Q: What does r2SCAN meta-GGA give for Au1 La2 Ni1 (Pmc21)?
A: The field gradient Vzz (Ni) is -2.93 ×10²¹ V/m², the field gradient's asymmetry (Ni) is 0.13, the quadrupole coupling size (Ni) is 11.5 MHz and the highest NQR line (Ni) is 5.75 MHz.

Task: estimate the r²SCAN+rVV10 result for BaAg2VSe3S (P1).
Answer: bulk over shear modulus 2.74, longitudinal sound speed 3.32 km/s, transverse sound speed 1.64 km/s, mean sound speed 1.84 km/s, Debye temperature 187 K and minimum lattice thermal conductivity 0.43 W/(m K)